We ran DFT (LDA) on the (1 0 0) surface of ordered In0.8Ga0.2N (space group Imm2, No. 44) (6.9 Å thick film) (remark: doubtful: it includes the strain energy of another functional's geometry) and found that its surface energy is 1.7 J/m². We ran HSE12s on the (100) surface of FePt4 (space group I4/m) (12.2 Å film) (remark: doubtful: it includes the strain energy of another functional's geometry) and found that its surface energy is 2.1 J/m².